formula & symmetry & system & theory & remark & surface energy [J/m²] \\
\hline
monoclinic Al₂MgCaSi₂N₆(010) surface & Pc & - & r2SCAN & - & 1.75 \\
rhombohedral NbCuO₃(101̄1) surface & R3c & - & r2SCAN & may be polar & 1.07 \\
tetragonal InP₃N₆(001) surface & I4̄2d & - & r2SCAN & may be polar & 1.99 \\
SrLaAlGeO6 & P42/mmc & (112) surface & r2SCAN & - & 1.71 \\
K2La(NO3)5·2H2O & Fdd2 & (011) surface & r2SCAN & - & 0.24 \\
rhombohedral Pt₂BiP₇F₂₄(011̄1) surface & R3m & - & r2SCAN+rVV10 & - & 0.13 \\
trigonal Mo₃ZrO₈(101̄3) surface & P3̄m1 & - & r2SCAN & may be polar & 1.64 \\
monoclinic Cd₂Mg₃Ag₂I₁₂(101) surface & P2/m & - & r2SCAN & - & 0.12 \\
AlHf₂N MAX phase(202̄1) surface & P6₃/mmc & - & r2SCAN+rVV10 & - & 2.12 \\
orthorhombic ZnMgAs₄(131) surface & F222 & - & r2SCAN & may be polar & 0.63 \\
orthorhombic Cd₄Mg₁₁Li₂Ge₂Te₁₈(031) surface & C222 & - & r2SCAN & - & 0.30 \\
tetragonal PdW₂Ta(112) surface & P4₂/mmc & - & r2SCAN & - & 2.62 \\
orthorhombic TcNbO₄(111) surface & Pbcn & - & r2SCAN & - & 1.39 \\
monoclinic Na₁₂Nb₄O₁₇(112̄) surface & Cm & - & r2SCAN & may be polar & 0.86 \\
tetragonal Gd₅Sm₂CaN₈(001) surface & I4/mmm & - & r2SCAN & - & 0.97 \\
GdBi11O12(SO3)6 & P1 & (01-1) surface & r2SCAN & perhaps lowered by a distortion & 0.43 \\